DFT results

Task: estimate the PBEsol result for Na<sub>2</sub>CoSn<sub>5</sub> [C2, no. 5].
Answer: density 5.80 g/cm³, energy above competing phases 136 meV/atom and states at Fermi level 0.46 per eV per atom

Q: What does r2SCAN give for BiMgF<sub>6</sub> [Fm-3m, no. 225]?
A: The formation energy is -2.7 eV/atom.

Task: estimate the r2SCAN result for a Mg1 Mn1 Ni4(111) slab [F4̄3m, no. 216].
Answer: surface energy 1.9 J/m2

Task: estimate the r2SCAN+rVV10 result for Cu<sub>3</sub>ZnTe<sub>4</sub> [Cm, no. 8].
Answer: formation energy -0.2 eV/atom